First-principles data

r2SCAN+rVV10 gives trigonal Rb3HI2 in P-3m1 an energy spacing of the two uppermost valence bands of 0.96 eV. r2SCAN predicts that cubic HgSc2S4 in Fd-3m has a Hg–S nearest-neighbor distance of 2.54 Å and a Sc–S nearest-neighbor distance of 2.59 Å. r2SCAN+U predicts that rhombohedral AgFe(CO3)2 in R-3 has a total magnetic moment per atom of 0.00 μB/atom. HSE06 predicts that monoclinic Ni(VO)2(PO4)2 in P21/c has a calculated energy band gap of 3.32 eV. r2SCAN gives Ba7PtAu4 in Cm a formation energy per atom of -0.70 eV atom⁻¹. r2SCAN+rVV10 predicts that monoclinic Rb2LiNpS4 in P2/m has a formation energy per atom of -1.51 eV atom⁻¹. r2SCAN gives tetragonal SrAuIn5 in P4/mmm an interband imaginary permittivity ε″ at 3 eV of 9.8 and an interband imaginary permittivity ε″ at 5 eV of 3.1. r2SCAN gives LaCo2As2 in I4/mmm a R at λ = 450 nm of 43 %, a R at λ = 550 nm of 42 %, a R at λ = 633 nm of 44 % and a R at λ = 650 nm of 45 %.